| Formula | Symmetry | System | Theory | Remark | top zone-centre optical mode [cm-1] |
|---|---|---|---|---|---|
| Ba4Zn | I4/m | - | DFT-PBEsol | without LO-TO splitting | 100 |
| Na3Pd | I4/mmm, no. 139 | - | DFT-PBEsol | without LO-TO splitting | 174 |
| Ag3SO4F | P-43m, no. 215 | at 8 GPa | DFT (r2SCAN) | without LO-TO splitting | 1096 |
| titanium(IV) nitride | R-3m, no. 166 | - | DFT (LDA) | without LO-TO splitting | 729 |